Computed values

| crystal | space group | system | theory | remark | result |
|---|---|---|---|---|---|
| zinc-blende GaAs | F-43m | interstitial Fe | hybrid DFT (HSE06) | a lower state may be missing; a charge may not be stable; a further charge may be stable; this method missed its lab check | maximum stable charge state 2 e |
| aluminium nitride | - | iridium incorporated on the aluminum sublattice | DD-RSH-CAM | - | maximum stable charge state 2 e |
| diamond (carbon) | - | lithium at a substitutional site | r²SCAN with HSE06 band edges | - | maximum stable charge state 1 e; lowest stable net charge -3 e |
| 4H-SiC | P63mc | H on C's site, on the 2a site with 4 Si neighbours at a mean 1.89 Å | DD-RSH-CAM | - | maximum stable charge state 3 e; lowest stable net charge -1 e |
| cubic strontium titanium trioxide | Pm3̄m | interstitial chromium | r²SCAN with HSE06 band edges | a lower state may be missing; a further charge may be stable | maximum stable charge state 6 e; lowest stable net charge 1 e |
| zinc-blende InSb | F-43m | Ni on In's site | hybrid DFT (HSE06) | a further charge may be stable; this method missed its lab check | maximum stable charge state 0.00 e; lowest stable net charge -1 e |
| GeSi₃ | P4̄m2 | gadolinium incorporated on the silicon sublattice, ordered alloy, Wyckoff 2g, site coordination 2 Si + 2 Ge, d_avg = 2.38 Å | DD-RSH-CAM | this method missed its lab check | maximum stable charge state 1 e; lowest stable net charge -1 e |
| ferroelectric lithium metatantalate | R3c | interstitial chlorine | r²SCAN with HSE06 band edges | a lower state may be missing; a further charge may be stable | maximum stable charge state 5 e; lowest stable net charge -1 e |
| cubic yttrium sesquioxide | Ia3̄ | boron incorporated on the yttrium sublattice, substitutional site 8a, coordination number 6 with O ligands, mean bond length at the site 2.28 Å | r²SCAN with HSE06 band edges | a further charge may be stable | maximum stable charge state 4 e; lowest stable net charge 0.00 e |
| B-ditantalum pentoxide | - | interstitial copper | hybrid DFT (HSE06) | a further charge may be stable; a lower state may be missing; this method missed its lab check | maximum stable charge state 3 e; lowest stable net charge 0.00 e |
| wurtzite beryllium monoxide | - | interstitial lithium | r²SCAN with HSE06 band edges | a lower state may be missing; a further charge may be stable | maximum stable charge state 1 e; lowest stable net charge 0.00 e |
| Au-adatom defect on free-standing monolayer GeSe in the puckered phase | - | - | dielectric-dependent range-separated hybrid r²SCAN | - | highest stable charge state 1 e; lower end of the range of stable charges -1 e |